Q: What does r2SCAN+rVV10 give for a Nb-for-Ir substitution ($\mathrm{Nb_{Ir}}$) in IrCa$_4$O$_6$ in R-3c (1 out of 4)?
A: The total magnetic moment per cell is 2 μ_B and the max. atomic spin moment m$_s$ is 0.504 μ_B.

Task: estimate the r²SCAN result for a neutral Cl monovacancy ($\mathrm{V_{Cl}}$) in AgCs$_2$Cl in Cmcm (periodic cell with 40 atoms).
Answer: total magnetic moment per cell 1 μ_B and max. atomic spin moment m$_s$ 0.028 μ_B